formula; symmetry; theory; V/N [A^3/atom]
Pd-Ni compound Pd3Ni2; C2/c; DFT-PBEsol; 13.1
ordered LiAl0.5Ga0.5Te2; I-4; DFT (LDA); 28.3
Co-Pt-Ni compound Co3PtNi2; P3m1; EAM (force field); 11.7
ordered In0.5Ga0.5SeTe; P1; DFT-HSE06; 30.2